Simulation summary

Crystal, Symmetry, Case, Method, Remark, Result
TiSSe, "Pnma, No. 62", -, DFT (LDA), -, density of states within about 0.4 eV of the Fermi level 0.280 states/eV per atom
SrLuCuSe2S, Cmc21, -, WC, doubtful: it includes the strain energy of another functional's geometry, energy of mixing from SrLuCuSe3 and SrLuCuS3 in the Cmcm structure 12.90 meV/atom
B2NP, "P3m1, No. 156", +1% biaxial strain in the (10-10) plane, PET-OMAD-S (machine-learned potential), without LO-TO splitting, top optical phonon 938 cm⁻¹
Y2ScAg, "P4mm, No. 99", -, DFT-PBEsol, -, resistivity at 300 K 67.7 μΩ cm
HfCo3B, "Pm-3m, No. 221", -, DFT (LDA), without LO-TO splitting, top optical phonon 733 cm⁻¹
Rh3Ni2, "C2/m, No. 12", -, DFT-r2SCAN, -, lowest optical phonon at the zone centre (negative if imaginary) 158.1 cm⁻¹
Mg5PdIn, "P4/mmm, No. 123", -, DFT-HSE06, -, bulk modulus 50 GPa
Zr3As4, "I-43d, No. 220", -, DFT-r2SCAN, -, volume 19.4 Å³ per atom